First-principles data

compound, space group, theory, remark, magnetic moment [μB/atom]
Li3Pt2, R-3m, r2SCAN, -, 0.00
DyRhBi, #216, r2SCAN, 4f moments left out, 0.00